When Sr2MgGe2O7 melilite is calculated with DFT (r2SCAN), the K0 is 84 GPa.
When Nd2O2S (space group P-3m1) is calculated with DFT (r2SCAN), the K0 is 115 GPa.